HSE predicts that LuCuSn (P6$_{3}$mc) (r2SCAN structure) has a ballistic conductance per area (across the (0001) plane) of 0.0844 ×10¹⁵ S/m², a ballistic conductance per area (across the (10-10) plane) of 0.144 ×10¹⁵ S/m², a ballistic conductance per area (across the (11-20) plane) of 0.147 ×10¹⁵ S/m² and a ballistic conductance per area (across the (10-11) plane) of 0.134 ×10¹⁵ S/m². r2SCAN + SOC predicts that filled skutterudite BaPt$_{4}$Ge$_{12}$ (r2SCAN structure) has a ballistic conductance per area (across the (001) plane) of 0.342 ×10¹⁵ S/m², a ballistic conductance per area (across the (110) plane) of 0.344 ×10¹⁵ S/m² and a ballistic conductance per area (across the (111) plane) of 0.345 ×10¹⁵ S/m². GGA-PBEsol predicts that Ca$_{2}$Pd$_{2}$Ag (Immm) (r2SCAN structure, axes a < b < c) has a ballistic conductance per area (across the (111) plane) of 0.465 ×10¹⁵ S/m². r²SCAN gives MoPt$_{2}$ (Immm) (r2SCAN structure, axes a < b < c) (remark: the lattice has imaginary phonons at 295 K in one or more functionals) a ballistic conductance per area (across the (111) plane) of 1.07 ×10¹⁵ S/m². HSE gives ZrNi$_{2}$Si$_{2}$ (I4/mmm) (remark: not checked against measurements) a ballistic conductance per area (across the (001) plane) of 0.909 ×10¹⁵ S/m², a ballistic conductance per area (across the (100) plane) of 0.692 ×10¹⁵ S/m², a ballistic conductance per area (across the (110) plane) of 0.666 ×10¹⁵ S/m², a ballistic conductance per area (across the (101) plane) of 0.735 ×10¹⁵ S/m², a ballistic conductance per area (across the (111) plane) of 0.677 ×10¹⁵ S/m² and a ballistic conductance per area (mean over all planes) of 0.767 ×10¹⁵ S/m². r2SCAN + SOC predicts that ScAlGe (Cmcm) (r2SCAN structure, axes a < c < b) has a ballistic conductance per area (across the (001) plane) of 0.330 ×10¹⁵ S/m², a ballistic conductance per area (across the (100) plane) of 0.477 ×10¹⁵ S/m², a ballistic conductance per area (across the (010) plane) of 0.317 ×10¹⁵ S/m², a ballistic conductance per area (across the (110) plane) of 0.460 ×10¹⁵ S/m², a ballistic conductance per area (across the (101) plane) of 0.432 ×10¹⁵ S/m² and a ballistic conductance per area (across the (011) plane) of 0.336 ×10¹⁵ S/m². GGA-PBEsol gives Pt$_{2}$CuAl (P4/mmm) (r2SCAN structure) a ballistic conductance per area (across the (001) plane) of 0.402 ×10¹⁵ S/m², a ballistic conductance per area (across the (100) plane) of 0.323 ×10¹⁵ S/m², a ballistic conductance per area (across the (110) plane) of 0.314 ×10¹⁵ S/m², a ballistic conductance per area (across the (101) plane) of 0.381 ×10¹⁵ S/m² and a ballistic conductance per area (across the (111) plane) of 0.359 ×10¹⁵ S/m². HSE gives NbRuP (Pnma) (r2SCAN structure, axes b < a < c) a ballistic conductance per area (across the (111) plane) of 0.178 ×10¹⁵ S/m². LAK predicts that CaZn$_{2}$ (Imma) (r2SCAN structure, axes a < b < c) has a ballistic conductance per area (across the (001) plane) of 0.497 ×10¹⁵ S/m², a ballistic conductance per area (across the (100) plane) of 0.527 ×10¹⁵ S/m², a ballistic conductance per area (across the (010) plane) of 0.473 ×10¹⁵ S/m², a ballistic conductance per area (across the (110) plane) of 0.509 ×10¹⁵ S/m², a ballistic conductance per area (across the (101) plane) of 0.523 ×10¹⁵ S/m² and a ballistic conductance per area (across the (011) plane) of 0.491 ×10¹⁵ S/m². GGA-PBEsol predicts that LaPd (Cmcm) (remark: not checked against measurements) has a ballistic conductance per area (across the (111) plane) of 0.664 ×10¹⁵ S/m² and a ballistic conductance per area (mean over all planes) of 0.622 ×10¹⁵ S/m². HSE gives orthorhombic PdSn (r2SCAN structure, axes b < a < c) a ballistic conductance per area (across the (001) plane) of 0.372 ×10¹⁵ S/m², a ballistic conductance per area (across the (100) plane) of 0.455 ×10¹⁵ S/m², a ballistic conductance per area (across the (010) plane) of 0.462 ×10¹⁵ S/m², a ballistic conductance per area (across the (110) plane) of 0.483 ×10¹⁵ S/m², a ballistic conductance per area (across the (101) plane) of 0.460 ×10¹⁵ S/m² and a ballistic conductance per area (across the (011) plane) of 0.451 ×10¹⁵ S/m². LAK gives LuAuAl (P$\bar{6}$2m) (r2SCAN structure) a ballistic conductance per area (across the (0001) plane) of 0.544 ×10¹⁵ S/m², a ballistic conductance per area (across the (10-10) plane) of 0.372 ×10¹⁵ S/m², a ballistic conductance per area (across the (11-20) plane) of 0.380 ×10¹⁵ S/m² and a ballistic conductance per area (across the (10-11) plane) of 0.551 ×10¹⁵ S/m².